DFT results

formula, symmetry, system, functional, bulk modulus B0 [GPa], measured
Al2C2MoNb3, "P3m1, no. 156", -, HSE06, 195, -
CCaRu, "P4/nmm, no. 129", -, PET-OMat-S (machine-learned potential), 55, -
Ga3Mg2Si4Sr2Zn, "Cm, no. 8", -, r²SCAN, 54, -
LaLi2SSbTe3, "Pm, no. 6", -, PET-OMat-S+D3(BJ) (machine-learned potential), 35, -
PdCu5, P-62m, -, PBEsol, 173, -
Al5AsGaP5, "Pmm2, no. 25", -, SevenNet-l3i5 (machine-learned potential), 82, -
Li5PTe, P4/mmm, -, PBEsol, 36, -
PtZn, "Pmmn, no. 59", -, PET-OMAD-S (machine-learned potential), 180, -
RhPdIn2, P4/mmm, started as P4/mmm (form 2), PBEsol, 155, -
BeCd4Te5, I-4, -, PET-MAD-S 1.6 (machine-learned potential), 41, -
Cd5Se4Te4Zn3, "Cm, no. 8", -, PET-OMat-S (machine-learned potential), 41, -
HfTa3, "Fm-3m, no. 225", -, AM05, 182, -
antimony selenoiodide (SbSeI), "P63mc, no. 186", -, HSE06+D3, 18, -
PdP2, Pa-3, on the lattice of NiP2, PET-OMat-S (machine-learned potential), 297, -
nitrogen dioxide (NO2), "P21/c, no. 14", -, rev-vdW-DF2, 11, "NO2 (ionic nitrosonium nitrate, orthorhombic, Pna21): bulk modulus 42.3 GPa (298 K, Vinet fit, extrapolated to zero pressure, X-ray diffraction compression)"
In4SiC4, P63mc, -, r²SCAN, 113, -
AlCo4Mn2Si, "R-3m, no. 166", -, PET-OMat-S (machine-learned potential), 194, -
cubic perovskite BaNbO3, Pm-3m, at 2 GPa, LDA, 213, -
V8CrMn, C2/m, -, PBEsol, 215, -
Br3CsLi2, "P-4m2, no. 115", -, SevenNet-0 (machine-learned potential), 16, -
Ir2Pt3Cu2, R3m, -, PET-OMat-S (machine-learned potential), 228, -
rubidium cadmium chloride (RbCdCl3), "Pm-3m, no. 221", on the lattice of RbMnCl3, PBEsol, 65, -
AlNi12Sb3, "P4/mmm, no. 123", -, PBEsol, 196, -
Ba3GeO, "Pm-3m, no. 221", -, PBEsol, 42, -